First-principles data

HSE06 hybrid DFT run on Ag4Mo5O17 in P-1, triclinic finished: formation energy per atom = -1.5 eV atom⁻¹
r2SCAN meta-GGA run on Ti2Re in P-3m1, trigonal finished: formation energy per atom = -0.3 eV atom⁻¹
r2SCAN meta-GGA run on ZrCu4Ag in F-43m, cubic finished: formation energy per atom = -0.2 eV atom⁻¹
vdW-DF3-opt2 run on CaSb2Te4 in R-3m, rhombohedral finished: formation energy per atom = -0.5 eV atom⁻¹
HSE06 hybrid DFT run on LiCaAl3N4 in I4_1/a, tetragonal finished: formation energy per atom = -1.3 eV atom⁻¹
HSEsol run on Sr2Ti3O8 in Cmm2, orthorhombic finished: formation energy per atom = -3.3 eV atom⁻¹
HSE06 hybrid DFT run on Zn2SnSiP4 in I-4, tetragonal finished: formation energy per atom = -0.3 eV atom⁻¹
HSE06 hybrid DFT run on MgZn7Se8 in F-43m finished: formation energy per atom = -0.9 eV atom⁻¹
r2SCAN meta-GGA run on CaGaP in Cmcm, orthorhombic finished: formation energy per atom = -1.0 eV atom⁻¹
r2SCAN+rVV10 run on InGa7Sb8 in F-43m finished: formation energy per atom = -0.2 eV atom⁻¹
r2SCAN meta-GGA run on Tm4Os7Ge6 in Im-3m, cubic finished: formation energy per atom = -0.5 eV atom⁻¹
r2SCAN meta-GGA run on HfZrRu2 in Fm-3m, cubic finished: formation energy per atom = -0.8 eV atom⁻¹
r2SCAN meta-GGA run on Ce2OsSi3 in Fmmm, orthorhombic finished: formation energy per atom = -0.7 eV atom⁻¹
r2SCAN meta-GGA run on Ruddlesden–Popper Ba3Zr2O7 finished: formation energy per atom = -3.5 eV atom⁻¹
r2SCAN meta-GGA run on TiV2O4 in Fd-3m, cubic finished: formation energy per atom = -2.8 eV atom⁻¹
r2SCAN meta-GGA run on BaPt5Ge2 in Pnma, orthorhombic finished: formation energy per atom = -0.6 eV atom⁻¹
r2SCAN meta-GGA run on Mg2In2S5 in P-3m1, trigonal finished: formation energy per atom = -1.2 eV atom⁻¹
r2SCAN+U run on CaFeO2 in P-421m finished: formation energy per atom = -2.4 eV atom⁻¹
r2SCAN meta-GGA run on Pd5Al2 in Ibam, orthorhombic finished: formation energy per atom = -0.7 eV atom⁻¹
r2SCAN meta-GGA run on Mg3Se2S in Cmc21 finished: formation energy per atom = -1.5 eV atom⁻¹
HSE06 hybrid DFT run on HfMoSb4 in Cm, monoclinic finished: formation energy per atom = -0.3 eV atom⁻¹
r2SCAN meta-GGA run on Co2HfGa in Fm-3m finished: formation energy per atom = -0.5 eV atom⁻¹
r2SCAN meta-GGA run on SrZnAsF in P4/nmm, tetragonal finished: formation energy per atom = -2.1 eV atom⁻¹
r2SCAN meta-GGA run on Ba4P2O in Cmce, orthorhombic finished: formation energy per atom = -1.7 eV atom⁻¹